nickel monosilicide (NiSi) (Pnma), interstitial B (B(i)) diffusion, slowest direction, parallel to [010] / PBEsol + harmonic transition-state theory on rescaled r2SCAN geometries and vibrations (remark: not checked against measurements; a lower path may have been missed; most of the impurity would be trapped at vacancies, so a measured diffusivity would be lower) / log10 of the diffusivity in m²/s (100 °C): -28.6 / log10 of the diffusivity in m²/s (400 °C): -18.6 / log10 of the diffusivity in m²/s (800 °C): -14.0 / activation energy of diffusion (Arrhenius slope at 400 °C): 1.65 eV / log10 of the diffusion prefactor D0 in m²/s (400 °C): -6.3
Cl_i in a-In-Ga-Zn-O (In:Ga:Zn = 3:2:1), charge -1, as a chloride ion, with Cl bonded to Ga at 2.41 Å, Zn at 2.63 Å, In at 2.68 Å / DFT-r2SCAN (remark: a learned potential made the glass) / highest harmonic wavenumber of the defect's atoms, with the host held: 247 cm-1 / Bader charge of that Cl: -0.66 e
amorphous GaZnO_x (Ga/Zn = 1/1), Zn atom (with a share of the trapped electrons; neighbours O at 1.95, 2.06 and 2.08 Å; nearest metal Zn at 2.41 Å; 2.5 Å from the defect) at interstitial H (charge -1; as a hydroxyl; nearest metals Ga at 2.5 Å, Ga at 2.5 Å, Zn at 2.5 Å, Zn at 2.6 Å and Zn at 2.8 Å) / DFT-r2SCAN (remark: not checked against measurements; a learned potential made the glass; metals trap two of the electrons, and in HSE06 such forms are almost never as stable as charge +1; without the cell's charged background, about 0.2 eV higher per unit of positive charge; with the core hole its sign may differ) / initial-state Zn 1s binding-energy shift (relative to its element's mean in the defect-free film): 0.08 eV / initial-state Zn 1s binding-energy shift (relative to the same atom without the defect): 0.05 eV
hydroxylated monoclinic ZrO2(-111), with 4.5 bridging OH per nm², reaction O-H* + HfI4 → O-HfI3* + HI, 1.33 nm² cell, gas at 10 Pa / transition-state theory on optB88-vdW//r2SCAN+rVV10 (remark: r2SCAN+rVV10 missed its lab check on sticking probabilities; a lower path may exist; includes a rearrangement of the surface; other bonds change too) / Arrhenius activation energy of the reaction from the adsorbed state (250 °C): 1.01 eV / log10 of the rate constant of the reaction from the adsorbed state in s⁻¹ (250 °C): 3.4
rutile tin dioxide (P42/mnm), complex formed by the H interstitial and N incorporated on the O sublattice (H(i)–N(O)), charge 0, atom: N with 1 H at 1.03 Å, 3 Sn at 2.10 to 2.12 Å and 1 O at 2.69 Å, part of the defect / HSE06 ΔSCF on r2SCAN geometries (remark: such values missed their lab check) / core-level N 1s binding-energy shift (relative to N on O's site at charge -1): 2.24 eV
amorphous InGaZnO_x (In/Ga/Zn molar ratio 3/1/2), Ga atom (bonded to 4 O; 3.09 Å from the defect) at an O vacancy (charge +2; the missing O was bonded to 1 In, 1 Ga and 2 Zn; nearest metals Zn at 2.6 Å, Zn at 2.9 Å, Ga at 3.1 Å, In at 3.1 Å and In at 3.4 Å) / LAK on r2SCAN geometries (remark: such values missed their lab check; a learned potential made the glass; includes a lasting rearrangement of the glass; the sign means little, as η is near 1) / quadrupole coupling C_Q of ⁷¹Ga: 11.3 MHz
reaction Al(N(CH3)2)2(EtCp)* → Al(N(CH3)2)2* + (EtCp)* on Al/Ir-terminated IrAl(110) / optB88-vdW//rev-vdW-DF2 (remark: the same calculation in rev-vdW-DF2 missed its lab check) / activation barrier from the adsorbed reactant: 0.62 eV / energy of the transition state relative to the gas-phase reactant: -2.74 eV
cubic Sc2O3 (Ia-3), P on Sc's site, on the 8a site with 6 O neighbours at a mean 2.12 Å / DD-RSH-CAM (remark: the host's gap may be too wide) / transition level above valence band (+2/0): 4.33 eV / transition level below conduction band (+2/0): 2.95 eV
ordered Ga0.125Al0.875N (Cm), B incorporated on the Ga sublattice (BGa), ordered phase of the alloy / DFT-HSE06 / distance from the B atom to its nearest neighbour, N (charge 0): 1.66 Å / displacement of the B atom from the lattice site (charge 0): 0.02 Å
scission of surface-bound CHNC into surface-bound CH and CN on Ni(111) / optB88-vdW//rev-vdW-DF2 (remark: not checked against measurements) / reaction energy (each species adsorbed separately): -0.71 eV
CHCHCHC(C)CH on Ni-terminated δ-Ni2Si(100), axes b < a < c / r2SCAN+rVV10//rev-vdW-DF2 (remark: the same calculation in rev-vdW-DF2 missed its lab check) / formation energy (against CH4(g) and H2(g)): 8.54 eV
low-density amorphous InGaZnO4 (5.24 g/cm³), O atom (neighbours Ga at 1.87 Å (which has 4 O), Ga at 1.88 Å (4 O), Zn at 1.99 Å (4 O); 3.12 Å from the defect) at interstitial H (charge -1; as H on metal; nearest metals Ga at 1.5 Å, Zn at 2.7 Å, Ga at 2.8 Å, Ga at 3.0 Å and In at 3.0 Å) / r2SCAN ΔSCF (remark: not checked against measurements; a learned potential made the glass; usually not the lowest form at this charge; without the cell's charged background, about 0.2 eV higher per unit of positive charge) / core-level O 1s binding-energy shift (relative to its element's mean in the defect-free film): 0.21 eV
Ge(100)-(2×1), with one H on each dimer atom, band of the symmetric Hf-Cl stretch of Cl bonded to Hf (one mode per cell) at the reacting site after the step Ge-H* + HfCl4 → Ge-HfCl3* + HCl, 1.3 nm² cell / DFT-PBEsol (remark: not checked against measurements; the product may have lower forms; rough, from few k-points) / infrared intensity (per cell, summed over both in-plane directions): 14 km/mol
amorphous Ta2O5 surface with an OH density of 4.7 nm⁻², reaction O-H* + TiCl4 → O-TiCl3* + HCl (first ligand exchange), slab model with a 1.27 nm² lateral cell / r2SCAN+rVV10 (remark: one patch of a glass that a learned potential made) / H-Cl distance at the transition state (a bond that the reaction forms): 1.68 Å / Ti-O distance at the transition state (a bond that the reaction forms): 1.82 Å / O-H distance at the transition state (a bond that the reaction breaks): 1.10 Å / Ti-Cl distance at the transition state (a bond that the reaction breaks): 3.12 Å / lower bound on the transition state's imaginary frequency: 101 cm-1
clean Si(001)-(2×1) surface with Ge as the topmost atomic layer, reaction S (adatom) + Ge (top layer) → S (top layer) + Ge (adatom) (an adatom's exchange into the top layer), slab model with a 2.36 nm² lateral cell / r2SCAN+rVV10 / zero-point correction to the reaction energy: -0.01 eV
chlorinated monoclinic HfO2(-111), with 2.3 terminal Cl and 6.9 bridging Cl per nm², surface Cl atom (bonded to 2 Hf; 0.5 Å below the surface's top heavy atom; one of 6 alike) / r2SCAN on r2SCAN+rVV10 geometries / Bader charge of Cl (ground state): -0.65 e / Bader charge of Cl (with the core hole, counting its charge): 0.03 e / range of the initial-state Cl 2p3/2 shifts over the like atoms (highest less lowest): 0.32 eV